DFT-HSE06 run on Al5As4In2P3 (R3m), at 1 GPa finished: change in volume = -1.278 %
HSE06+D3 run on Hf2S2Se4Sn (P3m1), at 3 GPa finished: change in volume = -9.020 %
HSE06+D3 run on MoSe2 (P-6m2), at 2 GPa finished: change in volume = -4.601 %
DFT-PBEsol run on Eu3SnTe5Zn (R3m), at 0.5 GPa finished: change in volume = -1.138 %
DFT-PBEsol run on Al5CoNi4 (P3m1), at 8 GPa finished: change in volume = -4.931 %
DFT-r2SCAN run on Sc6WO12 (R-3), at 1.5 GPa finished: change in volume = -0.810 %
DFT-r2SCAN run on HfZrTi6Mn4 (I4/mmm), at 10 GPa finished: change in volume = -6.175 %
DFT-PBEsol run on CrCuTe2 (R-3m), at 4 GPa finished: change in volume = -10.72 %
DFT-r2SCAN run on Hf3Rh2Ru (P4/mmm), at 16 GPa finished: change in volume = -6.680 %
DFT-r2SCAN run on Pd3InSn2 (P-6m2), at 4 GPa finished: change in volume = -3.196 %
DFT-r2SCAN run on CGe7Si6 (R3m), at 4 GPa finished: change in volume = -4.077 %
DFT-r2SCAN run on Ga3MgNi4 (R-3m), at 2 GPa finished: change in volume = -1.279 %
HSE06+D3 run on Hf2S4Se2Sn (P3m1), at 2 GPa finished: change in volume = -6.869 %
r²SCAN+rVV10 run on C7Ge8Si (P3m1), at 0.5 GPa finished: change in volume = -0.896 %
DFT-r2SCAN run on Al2As2In3P3 (R3m), at 1 GPa finished: change in volume = -1.356 %
r²SCAN+rVV10 run on CO2 (P42/mnm), at 6 GPa (remark: doubtful) finished: change in volume = -21.52 %
DFT-r2SCAN run on CoF6Ga (R-3), at 2.5 GPa finished: change in volume = -5.272 %
r²SCAN+D3(BJ) run on C2H7N3O2 (P-1), at 2 GPa finished: change in volume = -6.779 %
DFT-r2SCAN run on Nb3Si2 (P4/mbm), at 5 GPa finished: change in volume = -2.321 %
HSE06+D3 run on Bi3O2S3 (I4/mmm), at 2 GPa finished: change in volume = -2.655 %
DFT-r2SCAN run on CoNiW2P4 (P-3m1), at 4.5 GPa finished: change in volume = -1.961 %
HSE06+D3 run on COSe (R3m), at 4 GPa finished: change in volume = -28.73 %
DFT-r2SCAN run on Y3C2 (R-3m), at 1 GPa finished: change in volume = -1.794 %
DFT-r2SCAN run on Cd4SSe2Te (P4/mmm), at 1.5 GPa finished: change in volume = -2.162 %
DFT-HSE06 run on Al5As7Ga3P (R3m), at 4.5 GPa finished: change in volume = -5.160 %
r²SCAN+D3(BJ) run on N (P21), at 4 GPa finished: change in volume = -26.86 %
DFT-HSE06 run on Ba3OS4Si (R3m), at 1.5 GPa finished: change in volume = -3.425 %
DFT-r2SCAN run on Ta7Ni (I4/mmm), at 1.5 GPa finished: change in volume = -0.715 %
DFT-r2SCAN run on Fe3RuTi4 (I4/mmm), at 8 GPa finished: change in volume = -3.484 %
DFT-r2SCAN run on Cr3Mo3Si2 (R-3), at 5 GPa finished: change in volume = -1.809 %
DFT-r2SCAN run on NaFeP (P4/nmm), at 1.5 GPa finished: change in volume = -2.366 %
DFT-r2SCAN run on Cu3In3Ni2Pd4 (P3m1), at 9 GPa finished: change in volume = -5.076 %